ZnInGaO4 [R3m], Rh on In's site, ordered model, neutral / PBEsol / on-site force constant of Rh along the softest direction 28.1 eV/Å² / intermediate principal on-site spring constant k_mid of rhodium 32.2 eV/Å² / maximum principal value of the onsite force-constant tensor Φii of the rhodium atom 32.2 eV/Å²